First-principles data

* Zn4Ga2N [I4_1/amd]: optB88-vdW (remark: doubtful: it includes the strain energy of another functional's geometry) formation enthalpy 0.1 eV atom⁻¹
* ZrTaN2 [Pmma]: PET-OMAD-S (machine-learned potential) bulk elastic modulus 274 GPa
* Au2Sb3 [P6_3/mmc]: HISS near-Fermi-level density of states (DOS, window half-width ≈ 0.2 eV) 0.417 states/eV per atom
* BaSrO2 [P4/mmm]: DFT (r2SCAN) single-crystal elastic constant C33 152.0 GPa, single-crystal elastic constant C44 42.46 GPa, VRH Poisson's ratio 0.267, aggregate compressional wave velocity VP 5.108 km/s, polycrystalline shear wave velocity 2.878 km/s, Debye temperature (elastic) 355.0 K
* ordered Ge0.9Sn0.1 [I-4]: PET-OMAD-S (machine-learned potential) single-crystal elastic constant C44 43.64 GPa, VRH Poisson's ratio 0.255, empirical-model Hv 5.269 GPa, aggregate compressional wave velocity VP 4.445 km/s, polycrystalline shear wave velocity 2.548 km/s, Debye temperature (elastic) 292.7 K
* HgClI [P2_1/m]: r2SCAN50 calculated band gap Eg 5.2 eV
* SnMoS4 [Cm]: SCAN+rVV10 near-Fermi-level density of states (DOS, window half-width ≈ 0.2 eV) 0.294 states/eV per atom
* Rh2Sn3Pb [Fmm2]: r2SCAN+rVV10 calculated band gap Eg 0.0 eV